HSE06 ΔSCF on r2SCAN geometries predicts that an O atom (of a hydroxyl; neighbours Zn at 2.05 Å (which has 4 O), In at 2.10 Å (5 O), Zn at 2.10 Å (4 O); H at 1.042 Å; 1.04 Å from the defect) at interstitial H (charge +1; as a hydroxyl; nearest metals Zn at 2.5 Å, In at 2.6 Å, Ga at 2.6 Å, Zn at 2.6 Å and Zn at 2.8 Å) in low-density a-InGaZnO$_4$ (ρ = 4.75 g/cm³) (remark: a learned potential made the glass; includes a lasting rearrangement of the glass; without the cell's charged background, about 0.2 eV higher per unit of positive charge) has a core-level O 1s binding-energy shift (relative to its element's mean in the defect-free film) of 0.92 eV.